Computed values

Calculations on the Mg<sub>Si</sub>-Mg<sub>Si</sub> complex in α-quartz SiO<sub>2</sub> (charge -1, spin 1/2, about C1 symmetry, nucleus: Mg with 4 O at 1.83 to 2.25 Å, part of the defect, 2.25 Å from the atom with the most spin) with DFT-HSE06 (remark: the isotropic part lacks core polarization) yield an isotropic ²⁵Mg hyperfine coupling a of 1.57 MHz and an axial ²⁵Mg hyperfine coupling b (A∥ = a + 2b) of -0.27 MHz.
With HSE06 ΔSCF on r²SCAN+rVV10 geometries, we obtain for a C atom (in C4H14N3Ti; bonded to 3 H and N; one of 4 alike) of the adsorbed product of the step N-Ti(NMe2)3* + NH3 → N-Ti(NH2)(NMe2)2* + HNMe2 (earlier: Ti(NMe2)4 binds at N-H and loses NMe2 as HNMe2) on (0001)-oriented β-Si<sub>3</sub>N<sub>4</sub> with surface concentrations of 6.0 × 10¹⁴ NH<sub>2</sub>/cm² and 6.0 × 10¹⁴ NH/cm² (adsorption density 0.67 nm⁻²) (remark: not checked against measurements; the product may have lower forms) a core-level C 1s binding-energy shift (relative to C bonded to 3 H and N in gaseous Ti(NMe2)4, a mean over 8 such atoms) of -1.02 eV.
Calculations on the Y<sub>Hf</sub>-Nb<sub>Hf</sub> complex in monoclinic HfO<sub>2</sub> (charge +1, spin 1/2, about C1 symmetry, nucleus: O with 3 Hf at 2.06 to 2.17 Å, 2.62 Å from the atom with the most spin) with DFT-HSE06 yield a principal ¹⁷O hyperfine value (smallest in size) of -0.12 MHz, a principal ¹⁷O hyperfine value (middle in size) of -0.24 MHz, a principal ¹⁷O hyperfine value (largest in size) of -45.8 MHz and a core-polarization part of the isotropic ¹⁷O hyperfine coupling of 12.9 MHz.
Calculations on gaseous Fe(NO)2 (name: dinitrosyliron) with G0W0@ωB97X-D3(BJ)//ωB97X-D3(BJ) (remark: not checked against measurements; spin-contaminated) yield a binding energy of occupied level 1 (counted from the highest, with levels of like energy grouped) of 8.6 eV, a binding energy of occupied level 2 (counted from the highest, with levels of like energy grouped) of 8.8 eV, a binding energy of occupied level 3 (counted from the highest, with levels of like energy grouped) of 9.7 eV, a binding energy of occupied level 4 (counted from the highest, with levels of like energy grouped) of 11.0 eV, a binding energy of occupied level 5 (counted from the highest, with levels of like energy grouped) of 11.1 eV and a binding energy of occupied level 6 (counted from the highest, with levels of like energy grouped) of 11.8 eV.
With r²SCAN+rVV10, we obtain for a 1T-SnS<sub>2</sub>-monolayer-supported Pd6 cluster (most stable structure located, not reacted with the substrate) (remark: this method missed its lab check; a larger cell may hold a lower, longer shape; rests on an intact structure that is metastable against reacting with the surface; this method wrongly makes the bulk metal magnetic; the flat form isn't level) an energy per atom relative to the bulk metal of 1.06 eV.
Calculations on a gain peak (mostly the C-H stretch of CH bonded to two C and Ru) in the infrared difference spectrum (after less before, reacting groups only, field normal to the surface, 20 cm-1 line width) of the step RuCp2 → Ru(C5H5)* + C5H5* on O/Ir(111) at θ = 1/4 ML, fcc hollow sites, (2×2) (simulation cell of 1.0 nm²) with r²SCAN+rVV10 (remark: not checked against measurements; the product may have lower forms) yield an infrared intensity gained (per cell, as that of one line of the same height) of 1.8 km/mol.
Calculations on the V<sub>C</sub>-Mg<sub>Si</sub> complex in 4H-SiC (4H polytype, charge 0, Cs symmetry, local vibrational mode: the highest of 3, mostly of atoms other than the defect's Mg, in a phonon gap) with HSE06 at r²SCAN's lattice (remark: its lab check passed, but had no case like this) yield a harmonic wavenumber of 701 cm-1.
Calculations on a single Au adatom at a close-packed step of Ag(100) with r²SCAN+rVV10 yield a distance to the nearest Ag atom (at the step's foot) of 2.73 Å, a Bader charge (at the step's foot) of -0.36 e and a magnitude of its Hirshfeld spin moment (at the step's foot) of 0.00 μB.
With DFT-HSE06, we obtain for Sb<sub>Zn</sub> in ordered Mg<sub>0.5</sub>Zn<sub>0.5</sub>Se in P-4m2, tetragonal (ordered phase of the alloy) (remark: the host's gap may be too narrow) a transition level above valence band (+2/+1) of 0.50 eV, a transition level below conduction band (+2/+1) of 2.44 eV, a transition level above valence band (+1/0) of 2.04 eV, a transition level below conduction band (+1/0) of 0.90 eV, a transition level above valence band (0/-1) of 2.53 eV and a transition level below conduction band (0/-1) of 0.41 eV.
Calculations on the C_i-H_i defect pair in Mo in Im-3m, cubic (108-site supercell, C–H distance 2.43 Å, 2 shared host neighbors, C coordinated by 6 Mo and H by 4 Mo) with PBEsol on rescaled r²SCAN geometries (remark: not checked against measurements; the interaction reaches far, so further shells and periodic images may matter) yield a binding energy (positive if they attract) of 0.010 eV.
With r²SCAN+rVV10//rev-vdW-DF2, we obtain for the reaction Ru(Me-amd)2* → Ru(CH3NC(CH3)NCH2)(Me-amd)* + H* on Ru(10-15) (Me-amd: N,N'-dimethylacetamidinate) (remark: the same calculation in rev-vdW-DF2 missed its lab check; the barrier may be far too high, as the path may not begin at the reactant's lowest pose) an activation barrier from the adsorbed reactant of 0.62 eV.
Calculations on the reaction HF(g) → HF(surface, split or whole) on HF-dosed hydroxylated m-ZrO<sub>2</sub>(001), 7.5 bridging OH/nm² before dosing and 5.6 HF/nm² adsorbed (cell area 1.07 nm²) with r²SCAN+rVV10 (remark: not checked against measurements; a lower structure may exist; a rebuilt layer, which a real surface needn't reach) yield a mean reaction energy (from zero up to this coverage) of -1.57 eV and a mean reaction energy (from 3.7 per nm² up to this coverage) of -1.61 eV.
Calculations on Re on the Sn site in rutile tin dioxide (total magnetic moment 1 μB for q = +2 and 2 μB for q = +1) with DFT-HSE06 (remark: such values missed their lab check) yield an emission width at 0 K (hole capture at charge +1) of 0.53 eV.
With r²SCAN+rVV10, we obtain for a gain peak (mostly the Mo-O stretch of O bonded to Mo) in the infrared difference spectrum (after less before, reacting groups only, field normal to the surface, 20 cm-1 line width) of the step MoO2Cl2 → MoO2Cl* + Cl* on bare anatase TiO<sub>2</sub>(101) (simulation cell of 1.2 nm²) (remark: such values missed their lab check in r2SCAN+rVV10; the product may have lower forms) a harmonic wavenumber of 1039 cm-1.
Calculations on thermal Pt ALD on Pt(111) (Pt(acac)2 + Al(CH<sub>3</sub>)<sub>3</sub>) (doses: 10 Pa for 2 s then 100 Pa for 10 s, with 5 s purges, acac: acetylacetonate) with a mean-field microkinetic model on optB88-vdW//rev-vdW-DF2 (worse than guessing on published processes) (remark: this model missed its lab check; the model has no sink for the precursor's carbon, so any that stays limits growth; saturation is unsure, as dense layers rebuild the surface; the cycles deposit an excess of the co-reactant's metal, with solid C favoured; the co-reactant alone keeps depositing its own metal) yield a net Pt growth per cycle (300 °C) of 0.00 atoms/nm².
With rev-vdW-DF2, we obtain for HCl* on Si-terminated tetragonal WSi<sub>2</sub>(112) with N* preadsorbed at 7.2 nm⁻² (A = 1.24 nm²) (remark: this method missed its lab check on clean surfaces; the surface itself rearranges; an adsorbed state may be short-lived) an adsorption energy (negative if bound) of -0.31 eV and a change in adsorption energy from the clean surface (positive if weaker) of -0.04 eV.
With ωB97X-D3(BJ), we obtain for gaseous PtO(CH3)2(CO) a dipole moment of 4.07 D.
With DD-PBE0 on HSE06 geometries, we obtain for the V<sub>N</sub>-Mn<sub>Ga</sub> complex in GaN (charge 0, spin 5/2, about Cs symmetry, nucleus: Ga with 4 N at 1.91 to 1.95 Å, 3.16 Å from the atom with the most spin) (remark: the isotropic part lacks core polarization) an isotropic ⁶⁹Ga hyperfine coupling a of 10.8 MHz and an axial ⁶⁹Ga hyperfine coupling b (A∥ = a + 2b) of 0.68 MHz.
With LAK on r²SCAN geometries, we obtain for ZnS in the cubic F-43m structure with 3.12% of the Zn atoms replaced by In (8.0×10²⁰ cm⁻³) (neutral dopants arranged periodically, fixed undoped r2SCAN cell, without spin-orbit interaction) (remark: not checked against measurements) a computed mean energy of the majority-spin impurity band in the gap (above the valence band edge) of 2.68 eV, a computed bottom of the majority-spin impurity band in the gap (above the valence band edge) of 2.47 eV, a computed top of the majority-spin impurity band in the gap (above the valence band edge) of 2.72 eV, a filling of the majority-spin impurity band in the gap of 100 %, a share on In of the majority-spin impurity band in the gap of 43 % and a share on In's neighbors of the majority-spin impurity band in the gap of 46 %.
Calculations on diamond(111), with one H on each top C atom, after adsorbing 2.3 HF per nm² (0.88 nm² cell) with HSE06//r²SCAN+rVV10 (remark: a rebuilt layer, which a real surface needn't reach; r2SCAN+rVV10 missed its lab check on level shifts) yield a shift of the vacuum level from the unmodified surface (against the potential deep in the slab) of 0.93 eV.
Calculations on the reaction SiH3N(CH3)2* → N(CH3)2* + SiH3* on Si-terminated TaSi2(10-12) precovered with 3.9 N(CH3)2 per nm² (A = 1.53 nm²) with RPBE//rev-vdW-DF2 (remark: an adsorbed state may be short-lived; it may split as it lands; the barrier may be far too high, as the path may not begin at the reactant's lowest pose; the layer rearranges into a higher form than its reference, and a lower one may exist; a lower path, on which other bonds change too, may exist; the reactant is unbound in this method, so this means little) yield an activation barrier from the adsorbed reactant of 2.00 eV.
Calculations on Cd on V's site in VN in P-6m2 with optB86b-vdW on r²SCAN geometries (remark: not checked against measurements; a structure wasn't relaxed in its final electronic state) yield a solution energy (against bulk Cd and bulk V) of 6.96 eV.
With HSE06 on r²SCAN+rVV10 geometries, we obtain for Cd-substituted wurtzite ZnO (8.33% cation-site substitution) ((0001) thin film, -1% epitaxial strain, one Zn<sub>44</sub>Cd<sub>4</sub>O<sub>48</sub> SQS supercell, lowest unconstrained path found for ferroelectric switching of 48 f.u.) (remark: not checked against measurements) a switching barrier of 55.2 meV per formula unit.
Calculations on gaseous SnMe3(SiMe3) (name: trimethyl(trimethylsilyl)tin) with binary-encounter-Bethe (BEB) theory on G0W0 levels//ωB97X-D3(BJ) (remark: not checked against measurements) yield an electron-impact ionization rate coefficient (Maxwellian electrons, kT = 2 eV) of 8.9e-16 m³/s, an electron-impact ionization rate coefficient (Maxwellian electrons, kT = 3 eV) of 6.8e-15 m³/s, an electron-impact ionization rate coefficient (Maxwellian electrons, kT = 5 eV) of 4.2e-14 m³/s and an electron-impact ionization rate coefficient (Maxwellian electrons, kT = 10 eV) of 2.1e-13 m³/s.